Computed values

crystal  theory  remark  result
single adsorbed nickel atom on (110)-oriented copper strained 1.5% in biaxial tension  transition-state theory on r²SCAN+rVV10  not checked against measurements; the adatom is metastable, as it's lower once it enters or rearranges the surface  adatom hop rate per path along the easy diffusion direction at 25 °C 1.7e+07 s⁻¹; adatom hop rate per path along the easy diffusion direction at 100 °C 1.9e+08 s⁻¹; adatom hop rate per path along the easy diffusion direction at 250 °C 2.9e+09 s⁻¹; adatom hop rate per path along the easy diffusion direction at 400 °C 1.3e+10 s⁻¹
Mg_1 on Ir(111)  transition-state theory on r²SCAN+rVV10  this method missed its lab check on barriers  adatom hop rate per path along the easy diffusion direction at 25 °C 2.1e+10 s⁻¹; adatom hop rate per path along the easy diffusion direction at 100 °C 5.8e+10 s⁻¹